- La3ZnAlS7 [P6_3]: a calculation of effective masses (r²SCAN on HSE06's structure, without spin-orbit coupling) density-of-states mass of the electrons 2.67 mₑ, density-of-states mass of the holes 1.84 mₑ, mean hole mass 1.34 mₑ, electrons' least distance to the next band, among the states near their edge 0.11 eV, electron mass in the lightest direction 0.92 mₑ, electron mass in the heaviest direction 3.03 mₑ
- Zr4NbN4 [I4/m], neutral point defect V_N, N-rich limit: r²SCAN formation energy 3.85 eV
- NaSnF5 [C2/c]: r²SCAN theoretical least direct gap 5.55 eV
- Fe2CuGe2 [Pmma]: r²SCAN bulk modulus 119 GPa
- SnPOF7 [Pbca], point defect Ga_Sn: r²SCAN+rVV10, against HSE06's band edges defect's donor level, below the conduction-band bottom 6.30 eV, peak of the defect's emission 1.62 eV, defect's classical barrier to capture 0.24 eV
- Mg2HgS3 [Cc]: r²SCAN+rVV10 volume 23.4 Å³/atom
- La3InTe2 [Immm], (010) surface plane: r²SCAN surface energy 0.55 J/m2
- CaF2 [Fm-3m], (111) surface: r²SCAN+rVV10 semilocal ionisation energy 8.62 eV, semilocal electron affinity 0.65 eV; vs expt.: CaF2 (Fm-3m): ionisation energy = 11.96 eV (printed as work function, Fermi energy plus half the gap)
- Zr2Be2Zn [Cmmm], (001) surface plane, slab: large: BEEF-vdW, on RPBE's structures adsorption energy of H by BEEF-vdW -1.11 eV
- KSnAs [P6_3mc]: r²SCAN formation energy -0.50 eV/atom
- Ti8CO4 [P-4m2]: r²SCAN+rVV10 net magnetic moment 0.00 μB/atom
- Ta24W7Ga [Fm-3m]: r²SCAN net magnetic moment 0.00 μB/atom
- HoICl2 [C2/m]: r²SCAN+D4 volume 34.7 Å³/atom
- Hf8C5 [R-3m]: RPBE adsorption energy of O by RPBE -3.14 eV
- ZnNi2SbO6 [R3]: r²SCAN largest atomic moment 1.56 μB, magnetisation 0.00 T, lead of parallel spins over the best other order -10 meV per magnetic atom
- NdAgSn [P6_3mc]: r²SCAN+rVV10 formation energy -0.71 eV/atom
- 1T-CrTe2 [P-3m1], scheme: MBD-FI, parts: layers: HSE06 without dispersion (on r²SCAN+rVV10's structures) exfoliation energy in HSE06 without a dispersion term 4.0 meV/Å²
- TiCu2P [I41/amd], (112) surface: r²SCAN surface energy 1.48 J/m2
- Ba2ZnGe2O7 [P-42_1m]: r²SCAN+rVV10 density 5.14 g/cm³, energy above competing phases -26 meV/atom, cohesive energy 5.24 eV/atom
- La2Cu2Sn [P4/mbm], (211) surface plane: r²SCAN surface energy 0.93 J/m2
- RbPt2S3 [R-3m], neutral point defect V_S, S-rich limit: HSE formation energy 2.76 eV
- Zr3Bi2Te [Cmcm]: r²SCAN formation energy -0.66 eV/atom
- CaZn2F6 [Pnma]: HSE theoretical band gap 6.94 eV
- Li5Cu4P6 [Immm]: r²SCAN density 3.74 g/cm³, energy above competing phases -21 meV/atom, cohesive energy 3.44 eV/atom, states at Fermi level 0.22 per eV per atom
- LiRh4Al3 [Im-3m]: r²SCAN net magnetic moment 0.00 μB/atom
- ZrMn6AlSn5 [P-6m2]: r²SCAN shear modulus 58 GPa, Young's modulus 138 GPa
- Ca2Bi10O17 [P1], point defect P_i: the study of a defect (r²SCAN+rVV10, against HSE06's band edges) defect's formation energy in mid-gap, under the growth that favours it 3.54 eV, interstitial's formation energy in mid-gap, from its element -1.64 eV
- hexagonal chromium disilicide, start: r²SCAN: GW (G0W0 from r²SCAN) theoretical band gap 0.54 eV; vs expt.: band gap = 0.3 eV (approximate)
- ordered Ba0.2Sr0.8O [C2/m]: HSE theoretical band gap 4.40 eV
- ScInTe3 [R3m]: r²SCAN+rVV10 density 5.37 g/cm³, energy above competing phases 18 meV/atom, cohesive energy 3.76 eV/atom
- Gd2MnAl4Si2 [I4/mmm]: r²SCAN density 5.25 g/cm³, energy above competing phases 53 meV/atom, cohesive energy 4.36 eV/atom, states at Fermi level 0.40 per eV per atom
- Li2Sn2S3 [C2/m], (20-1) surface plane: r²SCAN adsorption energy of whole H2 in r2SCAN -0.09 eV